Computed values

Calculations on CoMgAl4O8 (space group F-43m) with AM05 (remark: doubtful: it includes the strain energy of another functional's geometry) yield a heat of formation of -2.64 eV/atom.
Calculations on Pb2SnTiO6 (space group P4mm) with MACE-MPA-0 (machine-learned potential) yield a lowest optical phonon frequency at Γ (imaginary shown as negative) of 26.06 cm-1.
Calculations on EuH2 (space group #225) with r2SCAN yield a net magnetic moment μ of 2.32 μB/atom.
Calculations on Ca3H2I4 (space group #139) (under 1.5 GPa) with PBE0@PBE yield a calculated VBM–CBM gap of 4.26 eV.